Crystal & Symmetry & Case & lab value & Functional & Remark & Result \\
\hline
MoIrO$_5$ & Amm2 & (001) in-plane biaxial strain of +3% & - & MACE-MPA-0 (machine-learned potential) & - & cell volume per atom 14.3 Å^3/atom \\
SnSe2 & - & sheet, on the lattice of SnS2 & - & GGA-PBE & - & electron affinity 5.00 eV \\
ZnCdMgO$_3$ & P3m1 & - & - & r²SCAN & - & elastic stiffness c33 189.5 GPa; elastic stiffness c44 19.54 GPa; Poisson's ratio (Hill) 0.394; longitudinal wave velocity of the polycrystalline aggregate 5.513 km/s; shear sound speed (polycrystalline) 2.307 km/s; Θ$_D$ (elastic) 328.5 K \\
beta-K2CO3 & C2/c & - & - & rSCAN & - & calculated band gap E$_g$ 4.57 eV \\
AuI & - & sheet & - & revPBE+D3(BJ) & doubtful: it relaxed to a cell whose proportions differ from the given one's by over 8% & electron affinity 2.99 eV \\
SnHfO$_4$ & Cmmm & biaxially strained by +1.6% in the (100) plane, cell otherwise fixed & - & GGA-PBE & - & lowest zone-center optical phonon frequency (negative if imaginary) 114.5 cm^-1; average electronic part of the relative permittivity 4.642 \\
Nb$_3$ZrC$_4$ & R$\bar{3}$m & (0001) in-plane biaxial strain of +2% & - & CHGNet 0.3.0 (machine-learned potential) & - & cell volume per atom 12.0 Å^3/atom \\
MoTiN$_2$ & P3m1 & - & - & SevenNet-l3i5 (machine-learned potential) & - & elastic stiffness c44 25.58 GPa; Poisson's ratio (Hill) 0.421; longitudinal wave velocity of the polycrystalline aggregate 7.004 km/s; shear sound speed (polycrystalline) 2.587 km/s; Θ$_D$ (elastic) 380.2 K \\
HfO$_2$ & Pbcn & - & HfO2 (phase not stated): density = 10 g/cm³ & GGA-PBEsol & - & crystal density 9.691 g/cm^3; mean nearest-neighbor separation 2.028 angstrom; lattice parameter a 4.882 angstrom; lattice parameter b 5.696 angstrom; c 5.188 angstrom; mean distance d$_{avg}$ of the 6 nearest atoms from the Hf site 2.081 angstrom \\
NiI$_2$ & C2/m & - & - & r²SCANh & - & magnetic moment per atom 0.00 μB per atom \\
Al$_4$NiRhRu$_2$ & R$\bar{3}$m & ε_[0001] = -3%, uniaxial & - & PET-OMat-S (machine-learned potential) & - & total energy per atom referenced to zero strain 11.91 meV atom⁻¹; longitudinal stress in uniaxial tension (+) or compression (−) -10.11 GPa \\
ordered In$_{0.5}$Al$_{0.5}$As$_{0.5}$Sb$_{0.5}$ & R3m & - & - & SevenNet-l3i5 (machine-learned potential) & - & formation enthalpy -0.24 eV atom⁻¹ \\